Computed values

According to r²SCAN+rVV10, single Ni atom on freestanding h-BN monolayer with a 21.8° tilt grain boundary of pentagon-heptagon (5-7) pairs containing B-B bonds (adsorbed from below) has a net Bader charge of Ni of 0.35 e, a Ni magnetic moment (Hirshfeld) of 0.00 μB, a net magnetic moment (spin) of 0 μB, a d_min(Ni–B) of 2.09 Å and a d_min(Ni–N) of 2.10 Å.

According to r²SCAN with HSE06 band edges, hydrogen incorporated on the oxygen sublattice in ordered Hf0.5Zr0.5O2 in #65 (at the 4g position coordinated by 1 Hf and 2 Zr atoms, mean bond length 2.10 Å, optimal growth conditions for incorporation, with H and O chemical potentials of -0.71 and -5.38 eV referenced to the pure elements) (remark: the host itself is unstable; the chemical potentials are unsure; not checked against measurements) has a defect formation energy at the valence band maximum (q = +1) of -3.14 eV and a defect formation enthalpy with the Fermi energy at midgap of -0.50 eV.

At the transition-state theory on r²SCAN+rVV10 level, RuO4 adsorbed on a full inhibitor layer of octylphosphonic acid (bound by OctPO3H2 + OH* → PC8H18O3* + H2O; 4.1 per nm²) on a-SiO2 (4.1 OH/nm²) (supercell area of 1.45 nm²) (remark: not checked against measurements; one patch of a glass that a learned potential made; the slab has a lower form; with estimated vibrations) shows an Arrhenius Ea for molecular desorption at 250 °C of 0.48 eV, a log10 A (s⁻¹), molecular desorption, 250 °C of 15.4, a base-10 logarithm of the rate constant for desorption of the intact molecule in s⁻¹ at 150 °C of 9.6, a base-10 logarithm of the rate constant for desorption of the intact molecule in s⁻¹ at 250 °C of 10.7 and a base-10 logarithm of the rate constant for desorption of the intact molecule in s⁻¹ at 350 °C of 11.5.

At the r²SCAN+rVV10 level, the 180° domain wall on (100) in tetragonal BaTiO3 (at -2% biaxial strain across the polar axis) (remark: not checked against measurements) shows a γDW of 21.2 mJ/m², a barrier to domain-wall propagation by one step, whole wall moving together of 99.9 mJ/m², an activationless field for motion of the whole domain wall at 0 K of 6.1 MV/cm, a polarisation difference between the two domains separated by the wall of 92.3 μC cm⁻², a normal expansion at the domain wall, δ⊥ of 1 pm and a largest Bloch-like polar displacement in the wall of 0.000 Å.